When the (100) surface of Pt3Ni in I4/mmm, no. 139 (3.8 Å thick film) is calculated with DFT-PBEsol, the magnetic moment per atom is 0.38 μ_B/atom.
When the neutral Te vacancy (site 1 of 5) in Cd2Hg4STe5 in P3m1, no. 156 (36-atom supercell) is calculated with DFT (r2SCAN) (remark: doubtful: the cell, or its vacuum, may be too small for this result), the avg. 1NN radial relaxation around the defect (+ outward, − inward) is -0.229 Å and the largest host-atom relaxation distance is 2.610 Å.
When the (010) surface of NiV2Se4 in C2/m, no. 12 (8.3 Å thick film) is calculated with SG4, the workfunction is 4.77 eV.
When the (001) surface of Na3NbSe4 in I-43m, no. 217 (14.7 Å thick film) is calculated with DFT-PBEsol, the E_vac − E_CBM is 4.37 eV.
When ZrCuSn in Pnma, no. 62 is calculated with DFT (LDA), the density of electronic states g(E) within roughly 0.4 eV on either side of the Fermi level is 0.473 states/eV per atom.
We ran N12 on Pt substituting for Pd in Pd6S in P-31c (1 in 36) and found that its density of electronic states g(E) within roughly 0.4 eV on either side of the Fermi level is 0.680 states/eV per atom.
When HfZr4Se10 in C2/m, no. 12 is calculated with r2SCAN+D3(BJ), the a is 13.98 Å, the b-axis length is 3.779 Å and the lattice constant c is 14.47 Å.
When CuMo7N8 in P3m1 (close pair) is calculated with DFT (r2SCAN), the a is 5.763 Å, the lattice constant c is 11.16 Å and the minimum distance between the two copper atoms is 2.445 Å.